When CsTaB2O6 [Pmn21] is calculated with DFT-r2SCAN, the electronic permittivity is 3.21, the lowest optical vibration at Γ is 14 cm⁻¹, the highest vibration at Γ, with the longitudinal shift is 1533 cm⁻¹ and the mean frequency of the polar vibrations is 119 cm⁻¹.
When Rb₂SiF₆ [No. 225] is calculated with DFT-r2SCAN, the electronic permittivity is 1.92.
When LiMnO4 [Cmcm] is calculated with DFT-r2SCAN, the electronic permittivity is 3.59, the lowest optical vibration is 99 cm⁻¹, the highest vibration at Γ, with the longitudinal shift is 1046 cm⁻¹ and the frequency of Li in step with its own copies is 308 cm⁻¹.
We ran DFT-r2SCAN on AlCs₂BS₄ [No. 5] and found that its electronic permittivity is 3.49.
When Na3Sc(BO3)2 [P-3] is calculated with DFT-r2SCAN, the electronic permittivity is 2.76, the lowest optical vibration is 105 cm⁻¹, the highest vibration at Γ, with the longitudinal shift is 1390 cm⁻¹ and the polar coupling factor 1/ε∞ − 1/ε0 is 0.250.
When BeKP [No. 194] is calculated with DFT-HSE06, the electronic permittivity is 5.56, the lowest optical vibration at Γ is 92 cm⁻¹ and the highest vibration at Γ, with the longitudinal shift is 669 cm⁻¹.
When PtS [No. 131] is calculated with DFT-r2SCAN, the electronic permittivity is 12.83, the lowest optical vibration at Γ is 109 cm⁻¹ and the highest vibration at Γ, with the longitudinal shift is 474 cm⁻¹.
We ran DFT-r2SCAN on Nb₂BaSi₃O₁₂ [No. 198] and found that its electronic permittivity is 3.42, its lowest optical vibration is 56 cm⁻¹, its highest vibration at Γ, with the longitudinal shift is 1130 cm⁻¹ and its width of negative permittivity between 770 and 1250 cm⁻¹ is 191 cm⁻¹.
When ZnGeP₂S₆ [No. 146] is calculated with DFT-r2SCAN, the electronic permittivity is 6.66.
We ran DFT-r2SCAN on Cd2B2O5 [P-1] and found that its electronic permittivity is 3.23, its lowest optical vibration at Γ is 61 cm⁻¹ and its highest vibration at Γ, with the longitudinal shift is 1492 cm⁻¹.
We ran DFT-HSE06 on KClF2 [R-3m] and found that its electronic permittivity is 2.26, its lowest optical vibration at Γ is 62 cm⁻¹ and its highest vibration at Γ, with the longitudinal shift is 635 cm⁻¹.
When CaCO₃ [No. 4] is calculated with DFT-r2SCAN, the electronic permittivity is 2.68, the lowest optical vibration at Γ is 60 cm⁻¹, the highest vibration at Γ, with the longitudinal shift is 1578 cm⁻¹ and the mean frequency of the polar vibrations is 99 cm⁻¹. As measured, CaCO3 (calcite, R-3c) has an electronic permittivity of 2.182 (along c, extrapolated from visible refractive index, refractive index dispersion).
We ran DFT-r2SCAN on RbAuP [C2/m] and found that its electronic permittivity is 7.96.
When hexagonal BaCl₂ is calculated with DFT-r2SCAN, the electronic permittivity is 3.08, the lowest optical vibration at Γ is 42 cm⁻¹, the highest vibration at Γ, with the longitudinal shift is 224 cm⁻¹ and the mean frequency of the polar vibrations is 79 cm⁻¹.
When W₂Sr₃O₉ [No. 167] is calculated with DFT-r2SCAN, the electronic permittivity is 3.84, the lowest optical vibration at Γ is -106 cm⁻¹ and the highest vibration at Γ, with the longitudinal shift is 881 cm⁻¹.
When Zr₂MgCaN₄ [No. 166] is calculated with DFT-PBEsol, the electronic permittivity is 9.65, the lowest optical vibration at Γ is 87 cm⁻¹, the highest vibration at Γ, with the longitudinal shift is 631 cm⁻¹, the static birefringence is 3.04 and the lowest polar vibration is 158 cm⁻¹.
When ZrS₃C₂N₂ [No. 2] is calculated with DFT-r2SCAN, the electronic permittivity is 5.00.
When CaAs₂O₆ [No. 162] is calculated with DFT-r2SCAN, the electronic permittivity is 3.35, the lowest optical vibration is 193 cm⁻¹, the highest vibration at Γ, with the longitudinal shift is 786 cm⁻¹ and the width of negative permittivity between 770 and 1250 cm⁻¹ is 0 cm⁻¹.
We ran DFT (LDA) on Be(SCN)2 [C2] and found that its electronic permittivity is 3.55, its lowest optical vibration at Γ is 81 cm⁻¹, its highest vibration at Γ, with the longitudinal shift is 2220 cm⁻¹, its total width of the hyperbolic ranges is 222 cm⁻¹ and its lowest polar vibration is 423 cm⁻¹.
When CaSr₃Li₄As₄ [No. 186] is calculated with DFT-r2SCAN, the electronic permittivity is 7.69.
We ran DFT-r2SCAN on vacancy-ordered double perovskite Cs₂TeI₆ and found that its electronic permittivity is 5.22.
We ran DFT-r2SCAN on BiTaO4 [P2/c] and found that its electronic permittivity is 5.73, its lowest optical vibration at Γ is 55 cm⁻¹ and its highest vibration at Γ, with the longitudinal shift is 783 cm⁻¹.
We ran HSE06+D3 on BiAsO₃ [No. 14] and found that its electronic permittivity is 4.54, its lowest optical vibration at Γ is 36 cm⁻¹, its highest vibration at Γ, with the longitudinal shift is 801 cm⁻¹ and its birefringence within the layers is 0.071.
We ran DFT-r2SCAN on AlCo₄LiO₈ [No. 216] and found that its electronic permittivity is 5.80, its lowest optical vibration at Γ is 240 cm⁻¹, its highest vibration at Γ, with the longitudinal shift is 748 cm⁻¹ and its mean frequency of the polar vibrations is 548 cm⁻¹.